Computed values

| Formula | Symmetry | Case | Method | E_surf [J m⁻²] |
|---|---|---|---|---|
| Ga₂Ru₅Hf₂ (01-16) surface | #164 | - | DFT (r2SCAN) | 2.16 |
| TiWFe4Al2 | P4/mmm | (101) surface, no spin | DFT (r2SCAN) | 3.78 |
| Al₃La₅Ge₃O₁₈ (10-1) surface | #2 | - | DFT (r2SCAN) | 1.27 |
| Sc3PtIn2 | P-3m1 | (10-11) surface | DFT (r2SCAN) | 0.98 |
| KHf2N3 | I4/mmm | (101) surface | DFT-PBEsol | 1.25 |
| TcTiGe (20-21) surface | #189 | - | DFT (r2SCAN) | 2.28 |
| Ni₄H₃ (101) surface | #139 | - | DFT (r2SCAN) | 1.80 |
| TaMn₂Se₆ (20-1) surface | #12 | - | r2SCAN+rVV10 | 0.18 |